{"formula": "Ti4PtZn", "case": "slab cut parallel to the (101) plane, about 9 Å thick, with Hf for the outermost Ti", "xc": "r2SCAN meta-GGA", "density of states within about 0.2 eV of the Fermi energy [states/eV per atom]": 0.869}
{"formula": "monoclinic Zr2RhAu6", "sg": "C2/m, monoclinic", "case": "(100) surface plane, 12.0 Å film", "xc": "HSE06 hybrid DFT", "theoretical bandgap [eV]": 0.00}